Crystal & Symmetry & Case & Method & Calculated smallest direct gap [eV] \\
\hline
tetragonal magnesium selenate (MgSeO4) & I-4 & +1.5% biaxial strain in the (001) plane, other dimensions held & PBE0+SOC & 7.019 \\
hexagonal cesium dichlorobromide (CsBrCl2) & P6_3/mmc & - & HSE & 3.883 \\